At the EAM (force field) level, B2 TaW shows a mixing enthalpy (reference states: W and Ta, both in space group Im-3m) of 8.893 meV per atom.